Compound & Symmetry & Theory & Remark & Formation energy per atom [eV atom⁻¹] \\
\hline
Li2PtO3 & C2/m & BLYP & doubtful: it includes the strain energy of another functional's geometry & -1.46 \\